Calculated properties

Formula & Symmetry & System & Functional & Magnetic moment per atom [Bohr magnetons per atom] \\
\hline
AgMnVO$_{5}$ & No. 31 & - & r2SCAN & 0.38 \\
TaMoIn$_{6}$ & No. 123 & +0.5% biaxial strain in the (100) plane & PBE & 0.12 \\
Au$_{2}$CoAl & No. 156 & at 2.5 GPa & SCAN & 0.35 \\
VSnSe$_{4}$ & No. 156 & -3% biaxial strain in the (0001) plane & PBE+D3(BJ) & 0.18 \\
Zr3Mo2VN6 & P3m1 & - & PBE & 0.04 \\
NbWV$_{2}$S$_{8}$ & No. 187 & spins alternating (0001) planes & rSCAN & 0.00 \\
Li$_{5}$VP$_{2}$O$_{9}$ & No. 140 & - & PBE+U & 0.12 \\
Cr4S3Se3 & R3 & +1.6% uniaxial strain along [0001], other dimensions held & PBEsol & 0.00 \\